Calculated properties

Compound	Space group	System	Method	Remark	Surface energy σ [J m⁻²]
Be4AlPSe4(110) surface	No. 36	-	r2SCAN	-	0.41
MgCd2Sb6(110) surface	No. 98	-	r2SCAN+rVV10	may be polar	0.69
Zr6S(001) surface	No. 22	-	r2SCAN	-	1.41
InAl3P4(211) surface	No. 121	-	r2SCAN	-	1.14
TlGe2PTe4(0001) surface	No. 160	-	r2SCAN	perhaps lowered by a distortion	0.21
Pb4Sn2Sb2O13(110) surface	No. 20	-	r2SCAN	-	1.06
Li2Ba4SrGa2P4H2S2	Pc	(100) surface	r2SCAN	-	0.29
GaSiCN(01-18) surface	No. 160	-	r2SCAN	-	2.68